Simulation summary

DFT-r2SCAN run on ZrNbNiSi2 (C2/m) finished: elastic tensor component C46 = 8.8 GPa
DFT-r2SCAN run on Ti2B3 (Cmcm) finished: elastic tensor component C11 = 444 GPa, elastic tensor component C12 = 116 GPa, elastic tensor component C13 = 99.1 GPa, elastic tensor component C22 = 561 GPa, elastic tensor component C23 = 56.1 GPa, elastic tensor component C33 = 626 GPa
DFT-r2SCAN run on TmZn2 (Imma) finished: elastic tensor component C44 = 47.8 GPa, elastic tensor component C55 = 65.3 GPa, elastic tensor component C66 = 45.1 GPa
DFT-r2SCAN run on Sc4Pd2CuZn (R-3m) finished: elastic tensor component C11 = 160 GPa, elastic tensor component C12 = 80.3 GPa, elastic tensor component C13 = 74.0 GPa, elastic tensor component C33 = 165 GPa, elastic tensor component C44 = 36.8 GPa, elastic tensor component C14 = -5.9 GPa
DFT-r2SCAN run on tetragonal lanthanum dicarbide (I4/mmm) finished: elastic tensor component C11 = 137 GPa, elastic tensor component C12 = 84.5 GPa, elastic tensor component C13 = 25.3 GPa, elastic tensor component C33 = 356 GPa, elastic tensor component C44 = 15.3 GPa, elastic tensor component C66 = 60.7 GPa
r2SCAN+rVV10 run on C12H16CdK2N12O16 (C2/m) finished: elastic tensor component C11 = 53.0 GPa, elastic tensor component C12 = 31.1 GPa, elastic tensor component C13 = 28.4 GPa, elastic tensor component C22 = 95.4 GPa, elastic tensor component C23 = 21.2 GPa, elastic tensor component C33 = 35.3 GPa
DFT-r2SCAN run on Sc3S4 (Cmmm) finished: elastic tensor component C44 = 48.6 GPa, elastic tensor component C55 = 65.0 GPa, elastic tensor component C66 = 45.9 GPa
r2SCAN+U run on SrCo(SeO4)2 (R-3) finished: elastic tensor component C11 = 121 GPa, elastic tensor component C12 = 48.8 GPa, elastic tensor component C13 = 37.3 GPa, elastic tensor component C33 = 75.1 GPa, elastic tensor component C44 = 36.7 GPa, elastic tensor component C14 = 11.2 GPa
DFT-r2SCAN run on La8Co2N (C2/m) finished: elastic tensor component C46 = 1.3 GPa
DFT-r2SCAN run on Co5Ni3 (I-4m2) finished: elastic tensor component C11 = 294 GPa, elastic tensor component C12 = 167 GPa, elastic tensor component C13 = 194 GPa, elastic tensor component C33 = 290 GPa, elastic tensor component C44 = 171 GPa, elastic tensor component C66 = 140 GPa
DFT-r2SCAN run on BaLaAu3 (Cmcm) finished: elastic tensor component C11 = 68.9 GPa, elastic tensor component C12 = 32.4 GPa, elastic tensor component C13 = 48.7 GPa, elastic tensor component C22 = 99.1 GPa, elastic tensor component C23 = 55.7 GPa, elastic tensor component C33 = 84.7 GPa
DFT-r2SCAN run on AgReF6 (R-3) finished: elastic tensor component C11 = 22.2 GPa, elastic tensor component C12 = 9.1 GPa, elastic tensor component C13 = 13.2 GPa, elastic tensor component C33 = 19.1 GPa, elastic tensor component C44 = 10.6 GPa, elastic tensor component C14 = -4.9 GPa